{"formula": "Pb3SSeTe", "sg": "Imm2", "xc": "DFT (PBE)", "hole mass (harmonic mean over directions) [m_e]": 0.130}
{"formula": "Ge2Si4C", "sg": "Cm", "case": "Co_{Si} (site 1 of 8), 1 out of 16", "xc": "DFT-LDA", "density of states within about 0.4 eV of the Fermi level [states/eV per atom]": 0.156}